## MoInO4 in P-3m1, No. 164
PET-OMat-S (machine-learned potential) results
average volume per atom: 19.0 Å³/atom

## SrCu2O3 in Pmmn, No. 59
BLYP results
average volume per atom: 14.5 Å³/atom